DFT results

With rev-vdW-DF2, we obtain for Ge4SSe2Te in Pm (-3% uniaxial strain along [010]) a hole effective mass (harmonic mean over directions) of 0.559 m₀, an E(ε) − E(0) of 3.740 meV/atom and an axial stress under uniaxial loading (tensile positive) of -1.649 GPa. Calculations on AlPO$_{4}$ in No. 186 with PBE+D4 (remark: doubtful) yield a hole effective mass (harmonic mean over directions) of 1.678 m₀. With LDA+U, we obtain for MgSn$_{2}$O$_{5}$ in No. 63 (remark: doubtful) a hole effective mass (harmonic mean over directions) of 2.788 m₀. With r2SCAN, we obtain for a sheet of VReS4 a hole effective mass (harmonic mean over directions) of 2.758 m₀. With revPBE+D3(BJ), we obtain for Mg$_{2}$CdZnO$_{4}$ in No. 6 (+1.6% (001) biaxial strain) a hole effective mass (harmonic mean over directions) of 0.873 m₀. Calculations on BaPbZr$_{2}$O$_{6}$ in No. 123 with PBE (remark: doubtful) yield a hole effective mass (harmonic mean over directions) of 1.570 m₀. With PBEsol, we obtain for Ca2WTeO8 in I-4 (remark: doubtful) a hole effective mass (harmonic mean over directions) of 2.881 m₀. With r2SCAN, we obtain for LiGaSiO4 in C2/m (at 4 GPa) (remark: doubtful) a hole effective mass (harmonic mean over directions) of 1.725 m₀. Calculations on spinel MgRh2O4 in Fd-3m with PBEsol yield a hole effective mass (harmonic mean over directions) of 2.830 m₀. With r2SCAN, we obtain for Mg2CdZnS4 in P3m1 (on the lattice of Mg2CdZnSe4) a hole effective mass (harmonic mean over directions) of 0.619 m₀. With PBEsol, we obtain for SnSiO$_{4}$ in No. 119 a hole effective mass (harmonic mean over directions) of 2.753 m₀. Calculations on SnO$_{2}$ in No. 152 with LDA (remark: doubtful: the cell may not be fully relaxed) yield a hole effective mass (harmonic mean over directions) of 0.850 m₀. Calculations on MgZnSn2O6 in R3 (on the lattice of CdZnSn2O6) with PBE+D3 (remark: doubtful) yield a hole effective mass (harmonic mean over directions) of 2.695 m₀. With WC, we obtain for GeSnS4 in I-4 (remark: doubtful) a hole effective mass (harmonic mean over directions) of 0.588 m₀. Calculations on Cd$_{5}$S$_{3}$Se$_{2}$ in No. 160 ([0001] axis strained uniaxially by +1.5%) with PBE+D4 yield a hole effective mass (harmonic mean over directions) of 0.266 m₀, an E(ε) − E(0) of 1.114 meV/atom and an axial stress under uniaxial loading (tensile positive) of 0.924 GPa. Calculations on GaAlAs$_{2}$ in No. 8 (under uniaxial strain of +1.6% in the [100] direction, other dimensions fixed) with PW91 yield a hole effective mass (harmonic mean over directions) of 0.149 m₀.